Computed values

We ran hybrid DFT (HSE06) on AlMn (P4/mmm) (P = 15 GPa) (remark: doubtful: the cells may differ in a second way, such as a distortion that only some of them made, so their differences needn't come from the stated change) and found that its density of states within about 0.2 eV of the Fermi level is 0.313 states/eV per atom.
We ran optB88-vdW on CoNiZnZr (F-43m) (+1% uniaxial deformation along [111]) and found that its density of states within about 0.2 eV of the Fermi level is 0.858 states/eV per atom, its mean Fermi velocity is 3.064 10⁵ m/s, its energy relative to the unstrained cell is 0.584 meV/atom and its uniaxial stress, positive in tension is 1.520 GPa.
When IrPt2Zn (Cmmm) (in the Pt2NiZn lattice) is calculated with HSE12s, the density of states within about 0.2 eV of the Fermi level is 0.431 states/eV per atom and the mean Fermi velocity is 7.167 10⁵ m/s.
We ran LDA+SOC on Au2RuZr (P4/mmm) and found that its density of states within about 0.2 eV of the Fermi level is 0.179 states/eV per atom and its mean Fermi velocity is 3.835 10⁵ m/s.